## AlN (aluminium nitride), N monovacancy complexed with a B atom occupying an Al lattice site, N↑ − N↓ equivalent to 0 μB at q = +1 and 1 μB at q = 0
HSE06 results
remark: such values missed their lab check
full width at half maximum of the emission band at 0 K for hole capture at charge 0: 0.68 eV